{"formula": "Pt8 Sn1", "sg": "I4/mmm", "xc": "mBEEF", "density of states N(E) averaged over approximately EF ± 0.2 eV [states/eV per atom]": 0.959}
{"formula": "Br2 Ca1 H4 O2", "sg": "C2/m", "xc": "DFT (PBEsol)", "formation energy from the elements [eV/atom]": -1.5}
{"formula": "Co5 Te6(101̄1) slab", "sg": "R3̄", "case": "slab thickness = 5.4 Å", "xc": "SG4", "work function Φ [eV]": 4.4}
{"formula": "Cu1 In1 Mg1 Ti1", "case": "(110) slab, ca. 11 Å thick, outermost indium exchanged for aluminum", "xc": "HSE06 hybrid DFT", "net spin moment [Bohr magnetons per atom]": 0.3}
{"formula": "Ca1 Mg4 O6 Sr1", "sg": "C2", "xc": "RS-DDH", "theoretical Eg [eV]": 6.4}
{"formula": "Cu1 Ta1(100) slab", "sg": "P4/nmm", "case": "slab thickness = 11.1 Å", "xc": "r2SCAN meta-GGA", "average distance from each atom to its closest neighbor [angstrom]": 2.577, "film thickness (nucleus to nucleus) [angstrom]": 9.715, "shortest interatomic distance [angstrom]": 2.464}
{"formula": "S2 Si1 Sn1 Te2", "sg": "P2₁", "xc": "PET-OMat-S+D3(BJ) (machine-learned potential)", "bulk modulus B0 [GPa]": 14}
{"formula": "In1 N7 Sc5 Y1", "sg": "Cm", "case": "neutral vacancy on the N sublattice (site 2 of 7), periodic cell with 28 atoms", "xc": "DFT-LDA", "theoretical electronic gap between occupied and empty levels [eV]": 0.000}
{"formula": "Cu6 Zn1", "sg": "R3̄", "case": "Li atom occupying a Zn lattice site, 1 of 4 replaced", "xc": "SevenNet-l3i5 (machine-learned potential)", "substitutional energy [eV]": 0.1}
{"formula": "RaBiSbO6", "sg": "C2", "xc": "r2SCAN meta-GGA", "electron band mass [m_e]": 0.45}
{"formula": "V9W4", "sg": "R-3m", "xc": "HISS", "density of states N(E) averaged over approximately EF ± 0.4 eV [states/eV per atom]": 0.408}
{"formula": "cobalt metaborate (CoB₂O₄)", "sg": "C2/c", "xc": "r2SCAN+rVV10", "remark": "not the ground state; doubtful: the cell isn't fully relaxed", "theoretical largest eigenvalue gap in the neighborhood of the Fermi level [eV]": 1.404, "theoretical electronic gap between occupied and empty levels [eV]": 0.562}
{"formula": "Ga6 Y1", "sg": "P4/nbm", "case": "neutral vacancy on the Ga sublattice (3-fold site), Ga-rich limit, 28-atom supercell", "xc": "SevenNet-l3i5 (machine-learned potential)", "formation energy E_f [eV]": 0.3}
{"formula": "Co1 Cu1 Ni1(110) slab", "sg": "P4mm", "case": "slab thickness = 6.9 Å", "xc": "HSE06 hybrid DFT", "net spin moment [Bohr magnetons per atom]": 0.9}
{"formula": "Ga2Al2NP3", "sg": "R3m", "xc": "r2SCAN meta-GGA", "lattice parameter a [angstrom]": 3.682, "lattice parameter c [angstrom]": 36.16}
{"formula": "As2 Ga2 In5 P5", "sg": "Cm", "case": "Zn atom occupying a Ga lattice site (next to 4 P), 1 of 6 replaced", "xc": "vdW-DF", "remark": "doubtful: it includes the strain energy of another functional's geometry", "substitutional energy [eV]": 0.7}